Simulation summary

the gas-phase protolysis Ru(Me-amd)2(CO)2 + CH3OH → Ru(Me-amd)(CH3O)(CO)2 + HMe-amd, HMe-amd: N,N'-dimethylacetamidine, Me-amd: N,N'-dimethylacetamidinate; transition-state theory with Eckart tunneling on ωB97M-V//ωB97X-D3(BJ) (remark: this method missed its lab check on rates); log10 of the rate constant in cm³ molecule⁻¹ s⁻¹ (100 °C, high-pressure limit) -23.9; log10 of the rate constant in cm³ molecule⁻¹ s⁻¹ (200 °C, high-pressure limit) -20.3; log10 of the rate constant in cm³ molecule⁻¹ s⁻¹ (300 °C, high-pressure limit) -18.4; log10 of the rate constant in cm³ molecule⁻¹ s⁻¹ (400 °C, high-pressure limit) -17.7